First-principles data

Compound & Symmetry & Functional & Plasma frequency [eV] & Rms Fermi velocity [×10⁵ m/s] & Resistivity times mean free path [×10⁻¹⁶ Ω m²] & Lowest plasma frequency [eV] & Highest plasma frequency [eV] & Resistivity times mean free path along best axis [×10⁻¹⁶ Ω m²] \\
\hline
ScTiIr & Pnma & DFT (r2SCAN) & 2.69 & 2.31 & 17.1 & 2.11 & 3.18 & 13.0 \\
V2CoPd & P4/mmm & DFT (r2SCAN) & 4.38 & 3.43 & 9.36 & 4.28 & 4.44 & 9.20 \\